Simulation summary

crystal  space group  method  c$_{44}$ [GPa]  Poisson's ratio ν$_H$ in the Hill approximation  polycrystalline longitudinal elastic wave velocity v$_l$ [km/s]  transverse elastic wave velocity in the polycrystal [km/s]  Θ$_D$ (elastic) [K]
Pd$_3$In$_2$S$_2$ (palladium indium sulfide)  No. 166  PET-OMAD-S (machine-learned potential)  32.00  0.327  3.932  1.992  252.0
intermetallic TiWCr$_2$  No. 225  DFT (r2SCAN)  42.80  0.380  5.603  2.469  348.0
BaCaBiAsO$_6$  No. 146  MACE-MPA-0+D3(BJ) (machine-learned potential)  46.40  0.309  5.462  2.871  396.1
intermetallic PtNi$_2$Cu$_3$  No. 187  EAM (force field)  39.16  0.338  4.215  2.084  304.9